DFT results

trigonal TaMoS3Se (P3m1, no. 156); PBE+D3(BJ); density: 6.704 g/cm³; mean distance to the nearest neighbour: 2.455 Å; lattice constant a: 3.257 Å; lattice constant c: 12.19 Å; mean distance from the Mo site to its 6 nearest neighbours: 2.424 Å
In4ClI3 (P3m1); PBE+D3(BJ); density: 4.918 g/cm³; mean distance to the nearest neighbour: 3.064 Å; lattice constant a: 4.259 Å; lattice constant c: 18.82 Å; mean distance from the In site to its 7 nearest neighbours: 3.430 Å
MnFe3 (P-6m2); DFT (PBEsol); density: 9.306 g/cm³; mean distance to the nearest neighbour: 2.385 Å; lattice constant a: 2.437 Å; lattice constant c: 7.719 Å; shortest distance from Fe to another atom: 2.383 Å
trigonal CoIr3Ni2Si3 (P3m1, no. 156); r2SCAN meta-GGA; density: 11.30 g/cm³; mean distance to the nearest neighbour: 2.321 Å; lattice constant a: 3.816 Å; lattice constant c: 9.755 Å; mean distance from the Ir site to its first shell of neighbours: 2.619 Å